Calculated properties

TiAl2 [Pmmn], (010) surface, 7.5 Å film by SG4 (remark: doubtful: it includes the strain energy of another functional's geometry) -> surface energy 1.74 J/m2
RhCu3Ga3 [P63/m], (0001) surface, 10.3 Å film by r²SCAN -> surface energy 1.13 J/m2
Ga2AlAsSe3(010) surface [Cm, No. 8], film 7.7 angstroms in thickness by PBEsol (remark: doubtful: the cells may differ in a second way, such as a distortion that only some of them made, so their differences needn't come from the stated change) -> surface energy 0.41 J/m2
ordered Mg0.5Hg0.5Te(11-20) surface [P3m1, No. 156], film 4.6 angstroms in thickness by PET-MAD-S 1.6 (machine-learned potential) -> surface energy 0.24 J/m2
full-Heusler ZrNi2Sn(110) surface, film 4.4 angstroms in thickness by SevenNet-l3i5 (machine-learned potential) -> surface energy 1.11 J/m2
AgCu9(100) surface [Cmmm, No. 65], film 5.5 angstroms in thickness by HSE06 (remark: doubtful: it includes the strain energy of another functional's geometry) -> surface energy 1.30 J/m2
ordered ZnSe0.5Te0.5(110) surface [I-42d, No. 122], film 14.5 angstroms in thickness by WC (remark: doubtful: it includes the strain energy of another functional's geometry) -> surface energy 0.42 J/m2
Ti4CoSn [P4/mcc], (101) surface, 4.0 Å film by PET-OMat-S (machine-learned potential) -> surface energy 1.40 J/m2
Rh3In(100) surface [Pmmn, No. 59], film 4.5 angstroms in thickness by HSE06 (remark: doubtful: it includes the strain energy of another functional's geometry) -> surface energy 1.39 J/m2
Ge3Se4 [C2/m], (110) surface, 3.6 Å film by HSE06 (remark: doubtful: it includes the strain energy of another functional's geometry) -> surface energy 0.22 J/m2
Ti2Se3(10-11) surface [R-3c, No. 167], film 10.3 angstroms in thickness by r²SCAN+SOC (remark: doubtful: it includes the strain energy of another functional's geometry) -> surface energy 0.80 J/m2
Cu4As(100) surface [I4/m, No. 87], film 8.7 angstroms in thickness by PET-OMat-S (machine-learned potential) -> surface energy 1.07 J/m2
BaBi3(111) surface [Pm-3m, No. 221], film 8.8 angstroms in thickness by PET-OMat-S (machine-learned potential) -> surface energy 0.23 J/m2
YTi2S4I(101) surface [P4/mmm, No. 123], film 12.4 angstroms in thickness by LDA (remark: doubtful: it includes the strain energy of another functional's geometry) -> surface energy 0.45 J/m2
Mg3ZnAl3Ge2(10-10) surface [P-62m, No. 189], film 17.5 angstroms in thickness by r²SCAN+rVV10 -> surface energy 0.93 J/m2
SrMg2Rh2(100) surface [P4/mbm, No. 127], film 11.6 angstroms in thickness by HISS (remark: doubtful: it includes the strain energy of another functional's geometry) -> surface energy 1.35 J/m2
ordered Mg0.25Cd0.75S0.25Se0.75(010) surface [Cm, No. 8], film 6.4 angstroms in thickness by r²SCAN -> surface energy 0.41 J/m2
MnFe6Al5 [Cmmm], (010) surface, 18.0 Å film by SevenNet-l3i5 (machine-learned potential) -> surface energy 1.49 J/m2
SrCu2SiS4(100) surface [I-42m, No. 121], film 15.3 angstroms in thickness by PET-OMat-S (machine-learned potential) -> surface energy 0.34 J/m2
NaLiTe(100) surface [P4/nmm, No. 129], film 9.0 angstroms in thickness by HSE06 -> surface energy 0.38 J/m2
Ti8C2N3(110) surface [C2/m, No. 12], film 10.2 angstroms in thickness by PBEsol -> surface energy 2.66 J/m2
BiAs3(0001) surface [R-3m, No. 166], film 11.0 angstroms in thickness by HSE06 (remark: doubtful: it includes the strain energy of another functional's geometry) -> surface energy 0.12 J/m2
MgZn2Te3(010) surface [Cc, No. 9], film 19.8 angstroms in thickness by optPBE-vdW (remark: doubtful: it includes the strain energy of another functional's geometry) -> surface energy 0.41 J/m2
HfNb2N [P4/nmm], (100) surface, 9.7 Å film by mBEEF (remark: doubtful: it includes the strain energy of another functional's geometry) -> surface energy 2.27 J/m2